1. InGaAlP3 in P3m1, neutral interstitial Al (Al_{i}), 24-atom simulation cell, with respect to the elemental phases: DFT (LDA) (remark: doubtful: it includes the strain energy of another functional's geometry) formation energy E_f 2.71 eV
2. TlGaSSe, neutral S antisite on the Se site (S_{Se}) in a sheet, supercell size: 36 atoms: HSE06@PBE (remark: doubtful) CBM depth below vacuum 4.67 eV
3. SrInAl2Sb(11-20) surface in P3m1, thickness t = 4.5 Å: DFT-PBE IP 3.96 eV
4. α-cristobalite GeO2(100) surface, thickness t = 7.5 Å: DFT-PBE IP 7.28 eV
5. HfTi2NbN4 in P3m1, Bi on the Ti site (Bi_{Ti}) (site 1 of 2), 1 in every 8 substituted: DFT-PBEsol average DOS within approximately ±0.4 eV of the Fermi level 0.402 states/eV per atom
6. Bi2Se3(100) surface in Pnma, thickness t = 5.8 Å: DFT-PBEsol IP 5.47 eV
7. InGa3Se4 in P3m1, neutral Se vacancy (site 2 of 4), 32-atom cell, from the pure elements: PBE+D3 (remark: doubtful: it includes the strain energy of another functional's geometry) formation energy E_f 3.00 eV
8. B2NP in R3m, neutral B vacancy defect (Vac_{B}) (next to 3 N and 1 P), 28-atom simulation cell, with respect to the elemental phases: DFT-PBEsol (remark: doubtful: it includes the strain energy of another functional's geometry) formation energy E_f 0.71 eV
9. TiSnO4 in Cmmm, vanadium on the Ti site, 1 in every 4 substituted: DFT-PBEsol ΔE_sub 2.41 eV
10. corundum-type In2O3: DFT (r2SCAN) (remark: doubtful: it includes the strain energy of another functional's geometry) E_f -1.81 eV atom⁻¹ [expt.: formation enthalpy -925.92 kJ/mol (α, 298 K)]
11. NaLiC2 in Imm2, Mg on the Li site (Mg_{Li}), 1 in every 8 substituted: DFT-PBE ΔE_sub 1.19 eV
12. bcc Ba: DFT-PBEsol length of lattice vector a 4.886 Å [expt.: a = 5.02 Å (bcc, 298 K)]